Simulation summary

Q: What does HSE06 give for In_Hf in monoclinic hafnium oxide in P2₁/c (ground-state structure at each charge state q) (remark: not checked against measurements)?
A: The lowest diagonal component of the elastic dipole tensor in its principal axes, for charge state -1 and a Fermi level at the valence band edge (positive if it swells the crystal) is 2.8 eV, the intermediate principal double-force moment of the defect (elastic dipole, positive = expansive), charge -1, Fermi level at the top of the valence band is 3.2 eV and the largest principal value of the elastic dipole tensor in charge state -1 with the Fermi level at the VBM (positive for lattice expansion) is 7.5 eV.

Q: What does HSE06 give for Snᵢ in 4H-silicon carbide in P6₃mc (in the lowest-lying minimum on its diffusion path) (remark: depends on the cell's size; not checked against measurements)?
A: The P_min (q = 0), lowest principal value of the elastic dipole tensor Pij (P > 0 for expansion) is 21.0 eV, the middle principal value of the elastic dipole tensor Pij at q = 0 (positive = expands the crystal) is 31.4 eV and the P1 in the 0 charge state (elastic dipole principal values ordered P1 ≥ P2 ≥ P3, positive for dilatation of the crystal) is 55.5 eV.

Q: What does HSE06 give for Feᵢ in wurtzite gallium nitride in P6₃mc (ground-state structure at each charge state q) (remark: not checked against measurements)?
A: The lowest diagonal component of the elastic dipole tensor in its principal axes, for charge state +3 and a Fermi level at the valence band edge (positive if it swells the crystal) is 13.2 eV, the intermediate principal double-force moment of the defect (elastic dipole, positive = expansive), charge +3, Fermi level at the top of the valence band is 21.5 eV and the largest principal value of the elastic dipole tensor in charge state +3 with the Fermi level at the VBM (positive for lattice expansion) is 21.5 eV.

Task: estimate the HSE06 result for Ge_Ti in anatase (titanium dioxide) (ground-state structure at each charge state q) (remark: not checked against measurements).
Answer: P_min (q = 0), lowest principal value of the elastic dipole tensor Pij (P > 0 for expansion) -3.5 eV, middle principal value of the elastic dipole tensor Pij at q = 0 (positive = expands the crystal) -3.5 eV and P1 in the 0 charge state (elastic dipole principal values ordered P1 ≥ P2 ≥ P3, positive for dilatation of the crystal) -2.4 eV

Q: What does HSE06 give for F on O's site next to interstitial H in α-Al2O3 in R-3c (in its lowest form at each charge) (remark: not checked against measurements)?
A: The P_min (q = 0), lowest principal value of the elastic dipole tensor Pij (P > 0 for expansion) is 4.3 eV, the middle principal value of the elastic dipole tensor Pij at q = 0 (positive = expands the crystal) is 7.5 eV and the P1 in the 0 charge state (elastic dipole principal values ordered P1 ≥ P2 ≥ P3, positive for dilatation of the crystal) is 14.7 eV.

Q: What does DD-r²SCAN give for a vacancy of O next to interstitial H in α-quartz SiO2 in P3221 (in its lowest form at each charge) (remark: not checked against measurements)?
A: The lowest diagonal component of the elastic dipole tensor in its principal axes, for charge state -1 and a Fermi level at the valence band edge (positive if it swells the crystal) is -3.7 eV, the intermediate principal double-force moment of the defect (elastic dipole, positive = expansive), charge -1, Fermi level at the top of the valence band is -2.5 eV and the largest principal value of the elastic dipole tensor in charge state -1 with the Fermi level at the VBM (positive for lattice expansion) is 4.2 eV.

Q: What does DD-r²SCAN give for the Ge_Al-Si_Al complex in w-aluminum nitride (ground-state structure at each charge state q) (remark: not checked against measurements)?
A: The P_min (q = 0), lowest principal value of the elastic dipole tensor Pij (P > 0 for expansion) is 0.3 eV, the middle principal value of the elastic dipole tensor Pij at q = 0 (positive = expands the crystal) is 1.0 eV and the P1 in the 0 charge state (elastic dipole principal values ordered P1 ≥ P2 ≥ P3, positive for dilatation of the crystal) is 16.6 eV.

Task: estimate the DD-r²SCAN result for the O_P-Hᵢ complex in cubic gallium phosphide (ground-state structure at each charge state q) (remark: not checked against measurements).
Answer: lowest diagonal component of the elastic dipole tensor in its principal axes, for charge state +2 and a Fermi level at the valence band edge (positive if it swells the crystal) 0.5 eV, intermediate principal double-force moment of the defect (elastic dipole, positive = expansive), charge +2, Fermi level at the top of the valence band 6.9 eV and largest principal value of the elastic dipole tensor in charge state +2 with the Fermi level at the VBM (positive for lattice expansion) 8.2 eV